DFT results

Q: What does PBE give for WCrSi₄ (space group Cmmm)?
A: The lowest optical phonon at the zone centre (negative if imaginary) is 179.9 cm⁻¹.

Q: What does PBE give for the Mg₄PdZn(100) surface (space group C2/m) (15.2 Å thin film)?
A: The density of states within about 0.2 eV of the Fermi level is 0.313 states/eV per atom.

Q: What does MACE-MPA-0 (machine-learned potential) give for Sn₂GeSi (space group R3m)?
A: The shear modulus (Hill average) is 15.72 GPa, the Young's modulus (Hill average) is 42.56 GPa, the elastic constant C11 is 60.87 GPa, the elastic constant C12 is 33.67 GPa, the elastic constant C13 is 40.37 GPa and the elastic constant C33 is 105.1 GPa.

Task: estimate the PBE+D4 result for the gold(III) oxide(010) surface (space group Fdd2) (6.4 Å thin film) (remark: doubtful: it includes the strain energy of another functional's geometry).
Answer: surface energy 1.40 J/m²